Ga1 In1 Pd2 (P4/mmm)
functional: LDA
volume: 15.3 Å³ per atom

Cl3 H1 Hg1 (P1̄)
functional: LDA
volume: 22.0 Å³ per atom